First-principles data

CaPbTi2O6 in P4mm, -0.75% uniaxial strain along [110] / DFT (PBE) (remark: doubtful) / mean electron effective mass 0.92 electron masses